* isolated GeO2(100) slab of 6 cation planes built from the α-PbO2-like Pbcn phase, 3 adsorbed H2O per face per 25 Å² surface unit cell, indices based on a 4.3 × 5.3 × 4.8 Å unit cell: one-shot HSE06 on r²SCAN+rVV10 orbitals and geometries (remark: not checked against measurements) E − E(bulk P42/mnm rutile + free H2O) at 0 K -14.9 meV per cation, E_bulk(parent crystal) − E_bulk(rutile, P42/mnm) 115 meV per cation